CoSi2 (space group #139) by MACE-MPA-0 (machine-learned potential) → formation energy -0.1 eV per atom [measured: CoSi2 (CaF2 type, Fm-3m): formation enthalpy -23.6 kcal/mol (298 K)]
ordered W0.5Mo0.5Ge0.25Si1.75 (space group #99) by DFT (PBE) → formation energy -0.4 eV per atom
Ga2Ge2Te5 (space group #164) by rev-vdW-DF2 → formation energy -0.1 eV per atom
WP (space group F-43m) by DFT (PBE) → formation energy 0.6 eV per atom
GeSi2O6 (space group #21) by r2SCAN meta-GGA (remark: doubtful: it includes the strain energy of another functional's geometry) → formation energy -2.6 eV per atom
HfWSi (space group #46) by LAK (remark: doubtful: it includes the strain energy of another functional's geometry) → formation energy -0.4 eV per atom
anti-Ruddlesden-Popper Sr4Sb2O by MACE-MPA-0 (machine-learned potential) → formation energy -1.6 eV per atom
SrSi6N8 (space group #44) by DFT (PBE) (remark: doubtful: it includes the strain energy of another functional's geometry) → formation energy -1.2 eV per atom